| Compound | Space group | Case | Theory | Remark | Result |
|---|---|---|---|---|---|
| α-cristobalite SiO$_2$(101) slab bearing 4.9 single silanols (≡Si-OH) per square nanometer of surface | - | band of the Si-O stretch of OH bonded to Si (mixed with the motion of the slab's own bonds; the lower in wavenumber of 2 such; one mode per cell) at the reacting site after the step O-SiMe3* + HfCl4 → O-HfCl3* + SiMe3Cl (earlier: SiMe3(NMe2) binds at O-H and loses NMe2 as HNMe2), cell area 1.6 nm² | r2SCAN+rVV10 | such values missed their lab check in r2SCAN+rVV10; the product may have lower forms | harmonic frequency ω 931 1/cm; ν̃_harm with H replaced by ²H 908 1/cm |
| reaction CoCp2* → Co(cyclo[CCHCHCHCH])(Cp)* + H* on Co/Si-terminated CoSi(100) precovered with 5.1 CH3 per nm² | - | surface cell area 1.56 nm² | optB88-vdW//rev-vdW-DF2 | the same calculation in rev-vdW-DF2 missed its lab check on clean surfaces' barriers; any barrier to entering the layer is left out | saddle-point energy with respect to the gaseous reactant -0.87 eV |
| Zr-doped Zn$_2$SnO$_4$ (P$_{4122}$), 25% Zr_Sn, 3.1×10²¹ cm⁻³ | - | periodically doped with neutral impurities, r2SCAN cell parameters from before doping, excluding SOC | TASK on r2SCAN geometries | not checked against measurements | calculated band gap of the pristine host 2.893 eV; calculated minimum filled-to-empty band gap E$_{gap}$ of the doped material across the Brillouin-zone sampling points 3.217 eV |
| GaP | - | H interstitial adjacent to a vacancy on the P sublattice, charge +1, spin 1/2, about Cs symmetry, nucleus: P with 4 Ga at 2.35 to 2.38 Å, 2.37 Å from the atom with the most spin, mean of 2 alike | r2SCAN on HSE06 geometries | this charge is never the stable one; the isotropic part lacks core polarization | isotropic ³¹P hyperfine coupling constant 52.1 MHz; ³¹P dipolar HFC A$_{dip}$ (A∥ = A$_{iso}$ + 2A_dip) 7.52 MHz |
| 4H-SiC | - | interstitial C adjacent to substitutional Mg on the Si site, quasi-cubic Si site, spin moment 1 μB in charge state -1 and 0 μB in charge state -2 | DD-r2SCAN | such values missed their lab check | E$_{em}$ for electron capture at q = -1 (vertical, if radiative) 0.29 eV; vertical photoionization energy for electron emission from charge state -2 1.34 eV; vertical emission energy for radiative hole capture at charge state -2 2.16 eV; E$_{opt}$ (vertical), hole photoionization to the valence band from charge -1 3.21 eV |
| slab of GaN with Si$_3$N$_4$-covered polar faces | - | N atom (bonded to 1 N at 1.61 Å and 3 Si at 1.74 to 1.99 Å; 1.6 Å from the defect's centre; 4.7 Å into the amorphous Si3N4 from the interface at the Ga face (0001) of GaN) at an N dangling bond (backed by two Si) (charge +1; 3.6 Å into the amorphous Si3N4 from the interface at the Ga face (0001) of GaN) in a stack | r2SCAN ΔSCF on HSE06 geometries | atoms' shifts narrowly missed their lab check; one small model of the interface; includes this model's interface dipole | ΔE$_B$(N 1s) with respect to the mean E$_B$ inside the GaN without the defect 2.85 eV |
| uncovered (111) face of copper | - | C atom (bonded to 3 H and O; one of 3 alike) of intact adsorbed SiMe(OMe)3, surface coverage 1.14 nm⁻² | PBEsol ΔSCF on r2SCAN+rVV10 geometries | not checked against measurements | core-level C 1s binding-energy shift (relative to C bonded to 3 H and O in gaseous SiMe(OMe)3, after adding the adsorbate-free surface's work function) -0.72 eV |
| Si-terminated IrSi(011) with one Ir atom 0.8 Å below the surface replaced by Rh | - | axis convention b < a < c | rev-vdW-DF2 | this method missed its lab check on pure metals | ΔE$_{sub}$ (Rh from Rh(s), Ir to Ir(s)) -0.38 eV; seg. energy (ref. like site at depth 3.5 Å, negative favors this site) -0.01 eV |
| amorphous Al2O3 with 7.2 OH per nm² | - | C atom (in C2H6In; bonded to 3 H and In; C-In 2.14 Å) of the adsorbed product of the step O-H* + InMe3 → O-InMe2* + CH4, coverage 0.90 per nm² | r2SCAN ΔSCF on r2SCAN+rVV10 geometries | not checked against measurements; one small patch, and a learned potential made the glass; the surface is metastable, as it has a lower form; the product may have lower forms | ΔBE(C 1s) vs. C bonded to 3 H and In in InMe3(g) -0.53 eV; ΔBE_initial(C 1s) vs. C bonded to 3 H and In in gas-phase InMe3 0.39 eV; relaxation contribution to the C 1s BE shift relative to C bonded to 3 H and In in the free InMe3 molecule -0.92 eV |
| aqueous oxidation of the Si-Si bond of SiF3-SiH2CH3 (a cluster model of carbon-doped silicon) by HO2⁻ | - | stepwise oxidative pathway, 1 M etchant, 3 added explicit waters | r2SCAN-D4/SMD//B3LYP-D4 | this method missed its lab check; the change with temperature is unreliable; another path, with a much lower barrier, may be taken instead | log10(k$_{Eyring}$/s⁻¹) per bond at 80 °C with 1 mol/L etchant 8.8 |
| TiAlN$_2$ | I4$_1$/amd | C trapped at a vacancy of N | PBEsol on rescaled r2SCAN geometries | not checked against measurements | base-10 logarithm of the number of vacancies per host atom needed to bind half of the carbon atoms at 100 °C -86.0; base-10 logarithm of the number of vacancies per host atom needed to bind half of the carbon atoms at 400 °C -47.6; base-10 logarithm of the number of vacancies per host atom needed to bind half of the carbon atoms at 800 °C -29.8 |
| amorphous In-Ga oxide (In:Ga = 1:5) | - | Ga atom (bonded to 4 O; 3.68 Å from the defect) at an O vacancy holding two H (charge 0; as two H on metals; the missing O was bonded to 3 Ga; nearest metals Ga at 1.9 Å, Ga at 1.9 Å, Ga at 2.1 Å, Ga at 3.1 Å and Ga at 3.6 Å) | DFT-r2SCAN | such values missed their lab check; a learned potential made the glass | C_Q (e²qQ/h) of ⁷¹Ga 28.3 MHz; EFG asymmetry parameter η 0.87 |
| Hf$_{0.5}$Zr$_{0.5}$O$_2$ (polar orthorhombic Pca2₁) doped with Ag on 6.25% of the cation sublattice and charge-balanced by vacancies on 4.69% of O sites | - | stress-free, one Hf$_{15}$Zr$_{15}$Ag$_2$O$_{61}$ SQS, monodomain, 1 = long axis, 3 = polarization direction with fluorite as the nonpolar reference | DFT-HSE06 | not checked against measurements | C44 69 GPa; C55 60 GPa; C66 81 GPa |
| HfO$_2$ (polar orthorhombic Pca2₁) doped with Sc on 12.5% of the cation sublattice and charge-balanced by vacancies on 3.12% of O sites | - | Hf$_{28}$Sc$_4$O$_{62}$ SQS (one configuration), (001) film strained biaxially by 0%, collective polarization reversal, o-t-o path | r2SCAN+rVV10 | not checked against measurements; the tetragonal structure is distorted | polarisation switching barrier 59.0 meV per formula unit; energy difference between the reversed and initial states at fixed dopant positions 24.1 meV per formula unit; half of the polarisation reversal 2P_s along the c-axis 43.0 μC/cm2 |
| gaseous PH2(tBu) | - | name: (tert-butyl)phosphine | binary-encounter-Bethe (BEB) theory on G0W0 levels//ωB97X-D3(BJ) | not checked against measurements | incident electron energy at maximum ionization cross section 68 eV |
| gaseous TaCl5(AsH3) | - | name: (arsine)pentachlorotantalum | binary-encounter-Bethe (BEB) theory on G0W0 levels//ωB97X-D3(BJ) | not checked against measurements | electron-impact total ionization cross section (TICS) at 12 eV 0.620 Å²; electron-impact total ionization cross section (TICS) at 15 eV 4.14 Å²; electron-impact total ionization cross section (TICS) at 20 eV 11.2 Å²; electron-impact total ionization cross section (TICS) at 30 eV 20.0 Å²; electron-impact total ionization cross section (TICS) at 50 eV 26.3 Å²; electron-impact total ionization cross section (TICS) at 70 eV 27.1 Å² |
| molybdenite (MoS$_2$) | P6$_3$/mmc | substitutional N on the S site adjacent to substitutional Cl on the S site, 2H polytype, at the measured lattice, charge 0, C3v symmetry, local vibrational mode: the 3rd highest of 3, mostly of atoms other than the defect's N, in a phonon gap | DFT-PBEsol | its lab check passed, but had no case like this | harmonic frequency ω 252 1/cm |
| gaseous VO(OEt)3 | - | name: triethoxooxovanadium | PBE0-D3(BJ)//ωB97X-D3(BJ) | not checked against measurements | IE_v 9.37 eV; adiabatic IP 9.05 eV; vertical electron affinity 0.34 eV; adiabatic electron affinity 1.41 eV; vertical detachment energy (VDE) of the anion 2.41 eV |
| pristine hexagonal La$_2$O$_3$(0001) | - | surface O atom (bonded to 4 La; 0.8 Å below the adsorbate-free surface's top heavy atom; one of 2 alike) beside reacted NF3 (split into NO (with O from the slab, on La and O) and 3 × F (on La)), surface coverage 0.83 nm⁻² | r2SCAN on r2SCAN+rVV10 geometries | other products may be lower; a little less sure, as it converged slowly | Bader charge on core-ionised O, counting the hole's positive charge -0.84 e |
| inward diffusion of O at the Si/Ti-terminated TiSi(210) surface | - | axes b < c < a, 1.0 O atoms/nm², from its most stable site on the surface to that up to 2.15 Å deep | RPBE + harmonic transition-state theory on rescaled rev-vdW-DF2 geometries and vibrations | not checked against measurements | common logarithm of the first-order rate constant (s⁻¹) at 200 °C -9.3; common logarithm of the first-order rate constant (s⁻¹) at 300 °C -5.5; common logarithm of the first-order rate constant (s⁻¹) at 400 °C -2.8 |
| hydroxylated wz-ZnO(0001) (5.6 μ-OH nm⁻²) | - | Si atom (in H8NSi3; bonded to 2 H and N, and to O of the surface; Si-N 1.76 Å, Si-surface O 1.69 Å) of reacted trisilylamine (split into H8NSi3 (on O and Zn) and H (on Zn)), surface coverage 0.92 nm⁻² | r2SCAN ΔSCF on r2SCAN+rVV10 geometries | its lab check passed, but had no case like this; the slab has an unscreened polarization field; the slab's own field lowers the top's lines by roughly 0.2 eV against the substrate's; other products may be lower | Si 2p3/2 core-level binding energy (CLBE, from the surface's pre-adsorption vacuum level, aligned to one measured peak) 104.98 eV |
| GaAs | - | substitutional N on the As site adjacent to a Ga antisite on the As site, charge 0, spin 1, about Cs symmetry, nucleus: As with 4 Ga at 2.45 to 2.52 Å, 3.91 Å from the atom with the most spin, mean of 2 alike | DFT-HSE06 | the ground state is unsure; the isotropic part lacks core polarization; in a test radical the isotropic part was over 25% off the all-electron value | ⁷⁵As isotropic hyperfine coupling constant a$_{iso}$ 18.9 MHz; axial component T of the As-75 hyperfine tensor (A∥ = a$_{iso}$ + 2T) 10.5 MHz |
| gaseous Pt(CO)2(PMe3)⁺ | - | doublet, cation of: dicarbonyl(trimethylphosphine)platinum | ωB97X-D3(BJ) | - | Hirshfeld charge of the platinum atom 0.20 e; net charge on each carbonyl ligand from Hirshfeld population analysis 0.12 e; Hirshfeld charge on the trimethylphosphine ligand 0.55 e; Hirshfeld spin population on the Pt atom 0.51; Hirshfeld spin per CO 0.14; spin population on PMe₃ (Hirshfeld) 0.21 |
| clean Ge(100)-p(2×2) surface with asymmetric dimers | - | C atom (in C2H5; bonded to 2 H and C, and to Ge of the surface) of reacted GaEt3 (split into C4H10Ga (on Ge) and C2H5 (on Ge)), surface coverage 0.78 nm⁻² | r2SCAN+rVV10 | other products may be lower | carbon–hydrogen bond length 1.09 angstrom; interatomic distance between bonded C atoms 1.52 angstrom; d(C–Ge_surf) 1.98 angstrom; vertical position with respect to the top non-H surface atom prior to adsorption 1.4 angstrom |
| Pd | Fm-3m | He interstitial, lowest-energy site, relative to He gas | RPBE on rescaled r2SCAN geometries | not checked against measurements; run without spin, though r2SCAN would give the crystal moments | solution energy E$_{sol}$ excluding zero-point energy 3.71 eV; solution energy including r2SCAN zero-point energy 3.79 eV |
| SiMe3Cl adsorbed on bare tetragonal SrTiO3(001), SrO-ended | - | 0.83 intact molecules per nm² | r2SCAN+rVV10 | the real surface's reconstruction is left out; at best metastable, as a reacted form is lower in r2SCAN+rVV10 | net Bader charge of the adsorbate -0.07 e; vacuum energy level shift on adsorption -0.10 eV |
| the reaction Ir(EtCp)(cod)* + O* → Ir(cyclo[C(CHCH3)CHCHCHCH])(cod)* + OH* on Ir(211) | - | cod: 1,5-cyclooctadiene | rev-vdW-DF2 | this method puts whole depositions too far uphill; an adsorbate's ring lies on the surface, and has nearly left its metal | reaction energy for separately adsorbed reactants and products -0.82 eV |
| Al$_3$Hf | I4/mmm | free-standing 2.35 nm thick (112) film, D0₂₂ structure, 10 atomic layers, 300 K, current along [1-10] | PBEsol on rescaled r2SCAN geometries | not checked against measurements | conductance per unit width in the ballistic limit 9.06 G₀/nm; area-specific ballistic conductance G$_{bal}$/A 0.299 ×10¹⁵ S/m²; ballistic conductance per area normalized to the bulk value 0.647; σ/σ$_{bulk}$ (same constant τ) 0.368 |
| interstitial tin impurity in amorphous hydrogenated carbon (a-C:H, 36% H) | - | charge state +1, ground-state site in each structural model, averaged over models | DFT-r2SCAN | this method missed its lab check; the glass is a bond-switching model; charge or spin leaves the guest in some cells | d$_{NN}$ of Sn 2.24 angstrom |
| SiH$_3$(NiPr$_2$) adsorbed on aminated monoclinic HfO$_2$(001), with 3.8 bridging NH$_2$ and 3.8 bridging OH per nm² | - | 0.95 intact molecules per nm² | HSE06-D3//r2SCAN+rVV10 | not checked against measurements; the surface is metastable, as it has a lower form | binding energy to the surface (negative if bound) -0.88 eV |
| an extra H atom in amorphous W4N | - | in one cell, at the highest saddle of the easiest endless path, with nearby atoms W 1.85, W 1.87, W 1.88 Å away, without zero-point energy | DFT-r2SCAN | not checked against measurements; for H in metallic glasses such barriers are mostly above the measured ones; a learned potential made the glass | permeability activation energy E$_Φ$ per atom referenced to H$_2$(g) 0.57 eV; diffusion barrier 0.84 eV |
| Sn-alloyed polar Pca2₁ HfO$_2$ with Sn on 6.25% of cation sites | - | (001) thin film under 0% epitaxial strain, equal biaxial, one Hf$_{30}$Sn$_2$O$_{64}$ SQS supercell, single-domain, Cartesian 1 along the longest lattice vector of the polar cell, 3 along +P with fluorite as the zero of polarization | DFT (LDA) | not checked against measurements | C11 411 GPa; C22 414 GPa; C33 399 GPa; C23 137 GPa; C13 125 GPa; C12 165 GPa |